tetragonal GaCoTi₂ [P4/mmm, no. 123], (110) facet, 9.8 Å film
functional: WC
electronic DOS in a window of about ±0.2 eV centered on the Fermi energy: 1.078 states/eV per atom

scheelite-type barium molybdate, point defect W_Mo, 1 in 4
functional: GGA-PBEsol
substitutional energy: -0.6 eV

orthorhombic VPbO₃Cl [Pnma, no. 62], point defect Pbᵢ⁰, 48-atom cell, from the pure elements
functional: HSE06
E_f: 1.3 eV

orthorhombic VTi₂O₆ [Pnnm, no. 58], (100) facet, 9.3 Å film
functional: HSE06
theoretical energy gap: 1.9 eV

monoclinic Zr₂Lu₂O₇ [C2/m, no. 12], (110) facet, 10.9 Å film
functional: LDA
conduction band minimum below the vacuum level: 3.5 eV

cubic Laves phase Co₂Ta, point defect La_Ta, 1 in 8
functional: GGA-PBEsol
electronic DOS in a window of about ±0.4 eV centered on the Fermi energy: 1.310 states/eV per atom
spin polarization near the Fermi level: -6.84 %
total spin moment per cell: 2.696 μ_B
largest single-site spin moment (m_max): 0.199 μ_B

monoclinic Co₂NiSe₄ [C2/m, no. 12], (001) facet, 5.3 Å film
functional: GGA-PBEsol
vacuum work function: 5.0 eV

monoclinic BiTl₂ScS₄ [P2/m, no. 10], point defect Cl_S (6-fold site), 1 in 16
functional: GGA-PBEsol
substitutional energy: -0.1 eV

cubic zinc peroxide (ZnO₂) [Pa3̄, no. 205], (110) facet, 3.4 Å film
functional: HSE06
theoretical smallest direct gap: 3.637 eV

rhombohedral Ag₃Pt₃Te₈ [R3̄m, no. 166], point defect Te_Ag⁰ (6-fold site), 28-atom cell
functional: HSE06
electronic DOS in a window of about ±0.4 eV centered on the Fermi energy: 0.356 states/eV per atom

ZrSiO4 [I41/amd]
functional: BEEF-vdW
theoretical largest Eg near the Fermi energy: 4.578 eV
theoretical gap between the highest occupied and lowest unoccupied levels: 4.578 eV
expt.: band gap 6.5 eV (body-centred tetragonal, approximate)

tetragonal IrY₂Si₂ [P4/mbm, no. 127], (100) facet, 12.9 Å film
functional: r2SCAN+SOC
vacuum work function: 3.3 eV

NbVO5 [Pmn21]
functional: GGA-PBEsol
Hill shear modulus: 44.90 GPa
E_Hill: 120.5 GPa
νH: 0.342

rhombohedral Sn₄Ni₂Pd [R3̄m, no. 166], (0001) facet, 8.9 Å film
functional: AM05
electronic DOS in a window of about ±0.2 eV centered on the Fermi energy: 0.550 states/eV per atom

monoclinic VZr₂N₂ [C2/m, no. 12]
functional: r²SCAN
lattice parameter a: 10.05 Å
b lattice parameter: 4.644 Å
unit-cell edge length c: 6.147 Å
crystal density: 6.721 g/cc
average nearest-neighbor distance: 2.076 Å
lattice parameter β (conventional cell): 115.7 °

Sr8Pd5Au [I-4], Ca substituting for Sr (next to 1 Au and 2 Pd), 1 in 16
functional: r²SCAN
lattice parameter a: 9.401 Å
unit-cell edge length c: 9.352 Å
doped-site bond distance d_avg, averaged over the 3 nearest neighbours: 2.997 Å
ΔV/V (per-atom volumes): -1.030 %

monoclinic Pt₃SnS₈ [P2/m, no. 10], isolated sheet, 1 layer
functional: LDA
ionization potential: 6.4 eV

monoclinic disilicon carbide (Si₂C) [P2/m, no. 10]
functional: HSE06
electronic DOS in a window of about ±0.4 eV centered on the Fermi energy: 0.085 states/eV per atom

Hf4ZrTiN6 [P3]
functional: HSE06
electronic DOS in a window of about ±0.4 eV centered on the Fermi energy: 0.218 states/eV per atom

orthorhombic Pd₃Te₂ [Cmcm, no. 63], (100) facet, 3.9 Å film
functional: GGA-PBEsol
vacuum work function: 4.5 eV

monoclinic SnHgCu₂Se₂Te₂ [C2, no. 5], point defect S_Se, 1 in 8
functional: HSE06
remark: doubtful: it includes the strain energy of another functional's geometry
substitutional energy: 0.0 eV

monoclinic TaS₄ [C2/c, no. 15], point defect I_S (site 4 of 4), 1 in 32
functional: r2SCAN+D3(BJ)-ATM
substitutional energy: 0.3 eV

rhombohedral HfZn₂GeO₆ [R3, no. 146]
functional: GGA-PBEsol
enthalpy of formation: -2.2 eV/atom

KTlCl2 [Fm-3m]
functional: WC
conduction-band effective mass: 0.49 m0